DFT results

Cd2SnSiN4 (Pc), +4.5% shear strain between [010] and [001] by MACE-MPA-0 (machine-learned potential) => E(ε) − E(0) 5.404 meV/atom, shear stress 2.726 GPa